gold(I,III) chloride (AuCl2) [P-1, no. 2] by r2SCAN+rVV10 => energy separation between the two highest valence bands 0.24 eV
BaGeTe3 [C2/m] by r2SCAN+rVV10 => energy separation between the two highest valence bands 0.25 eV
Mg3In2S6 [P3m1] by r2SCAN+rVV10 => energy separation between the two highest valence bands 0.12 eV
hexagonal perovskite rubidium magnesium hydride by r2SCAN => energy separation between the two highest valence bands 0.29 eV
PtSi3As2 [P1, no. 1] by r2SCAN => energy separation between the two highest valence bands 0.13 eV
Sn15Os3O14 [Cm, no. 8] by r2SCAN => energy separation between the two highest valence bands 0.00 eV
TiSnO4 [Cm] by r2SCAN => energy separation between the two highest valence bands 0.45 eV
NbSb3(PO4)6 [R3] by r2SCAN => energy separation between the two highest valence bands 1.59 eV
Sr3Mo2N6 [Imm2, no. 44] by r2SCAN => energy separation between the two highest valence bands 0.08 eV
RbSrSiO3(OH) [P21] by r2SCAN => energy separation between the two highest valence bands 0.00 eV
FrAgO [I4/mmm, no. 139] by r2SCAN+rVV10 => energy separation between the two highest valence bands 0.38 eV
LaPN2 [C2/c, no. 15] by r2SCAN => energy separation between the two highest valence bands 0.20 eV
Ca2SiO3Cl2 [I4/m, no. 87] by r2SCAN => energy separation between the two highest valence bands 0.07 eV
Bi25GaO39 [P1] by r2SCAN => energy separation between the two highest valence bands 0.02 eV
Cs2Tl2CdF6 [C2/m, no. 12] by r2SCAN => energy separation between the two highest valence bands 0.17 eV
BaCu2ZrS4 [I222, no. 23] by r2SCAN => energy separation between the two highest valence bands 1.16 eV
pyridine iodine monochloride (C5H5NICl) [P-1, no. 2] by r2SCAN+rVV10 => energy separation between the two highest valence bands 0.01 eV
high-temperature hexagonal barium monoaluminate by r2SCAN => energy separation between the two highest valence bands 0.00 eV
HgNiF6 [R-3, no. 148] by r2SCAN+U => energy separation between the two highest valence bands 0.00 eV
Zn3PI2Br [Pm] by r2SCAN+rVV10 => energy separation between the two highest valence bands 0.18 eV
ordered Cs0.25Rb0.75I [Pm-3m, no. 221] by r2SCAN+rVV10 => energy separation between the two highest valence bands 0.00 eV
iridium(III) sulfate (Ir2(SO4)3) [R-3, no. 148] by r2SCAN => energy separation between the two highest valence bands 0.00 eV
SrAgScSe3 [P21/m, no. 11] by r2SCAN => energy separation between the two highest valence bands 0.27 eV
Zn3TeS2 [Cc] by r2SCAN => energy separation between the two highest valence bands 0.08 eV